Calculated properties

When the surface dissociation step Rh(C$_{2}$H$_{5}$)F$_{3}$* + * → Rh(C$_{2}$H$_{5}$)F$_{2}$* + F* on Al/Rh-terminated RhAl(110) is calculated with harmonic transition-state theory on optB88-vdW//rev-vdW-DF2 (remark: the same calculation in rev-vdW-DF2 missed its lab check on barriers), the decadic logarithm of the forward rate coefficient in s⁻¹ at 200 °C is 10.5, the decadic logarithm of the forward rate coefficient in s⁻¹ at 300 °C is 11.1, the decadic logarithm of the forward rate coefficient in s⁻¹ at 400 °C is 11.5 and the 300 °C reverse rate constant per site at unit coverages, log10(k/s⁻¹) is 9.3. When Y-site Si in cubic yttrium oxide (charge +1, on the Y site with 6 O at 2.25 to 2.33 Å, atom: O with 1 Si at 1.69 Å and 3 Y at 2.44 to 2.50 Å, 1.7 Å from the defect) is calculated with HSE06 ΔSCF on r2SCAN geometries (remark: such values missed their lab check), the O 1s core-level shift (CLS) referenced to the ideal bulk crystal is 1.45 eV.